Calculations on an Y–B defect pair (Y_Hf–B_Si) in HfSiO4 [I41/amd] (charge -1, spin 1/2, about Cs symmetry, nucleus: Hf with 8 O at 2.06 to 2.45 Å, 2.2 Å from the atom with the most spin) with PBEsol on HSE06 geometries (remark: the isotropic part lacks core polarization) yield an A_iso(¹⁷⁷Hf) of -21.6 MHz and an axial part (A∥ − A_iso)/2 of the ¹⁷⁷Hf hyperfine tensor of 3.09 MHz.
Calculations on Cd replacing Al in corundum (Al2O3) (charge +1, spin 1, about C3 symmetry, nucleus: Al with 6 O at 1.82 to 1.96 Å, 1.9 Å from the atom with the most spin, mean of 3 alike) with r2SCAN on HSE06 geometries yield a ²⁷Al nuclear quadrupole coupling constant (NQCC) of -2.66 MHz and a Voronoi atomic spin population ρ of -0.004 electrons.